* tetragonal intermetallic V$_{7}$Fe (I4/mmm, #139): optB86b-vdW calculated E$_{g}$ 0.00 eV